With PBE, we obtain for the (11-20) surface of CaCd2As2 (P-3m1) (6.7 Å film) an ionization potential of 4.39 eV.

With PBEsol, we obtain for a (11-20)-oriented WAlN2 surface (P3m1) (5.9 Å slab) an ionization potential of 3.89 eV.